First-principles data

Mg_Ga point defect close to the interface of amorphous Al2O3 on amorphous InGaZnO4, distance from interface 1 into the amorphous InGaZnO4: 2.3 Å
functional: HSE
remark: one site in one model; a metastable level; the glass itself may hold the carrier; includes a wider rearrangement of the stack; this method missed its lab check
trap energy E_T − E_V for the +1/0 transition, with respect to the a-InGaZnO4 valence band: 2.10 eV

O vacancy with 2 of its neighboring O swapped for 2 N, near the a-SiO2/a-InGaZnO4 interface, distance from interface 1 into the amorphous InGaZnO4: 1.3 Å
functional: HISS
remark: one site in one model; a metastable level in HSE06; the glass itself may hold the carrier; the same calculation in HSE06 missed its lab check
trap energy E_T − E_V for the -1/-2 transition, with respect to the a-InGaZnO4 valence band: 3.42 eV